DFT results

Task: estimate the DFT-LDA result for the tetragonal SnSrP(100) surface (P4/nmm) (d_slab = 4.3 Å).
Answer: near-Fermi-level density of states (DOS, window half-width ≈ 0.2 eV) 0.340 states/eV per atom

Q: What does PBE+D3(BJ) give for a sheet of VSe2 (P-3m1) (4 layers) (remark: not the ground state)?
A: The near-Fermi-level density of states (DOS, window half-width ≈ 0.2 eV) is 0.650 states/eV per atom, the spin polarisation near the Fermi level is -2.82 % and the highest spin moment of any atom is 0.446 μB.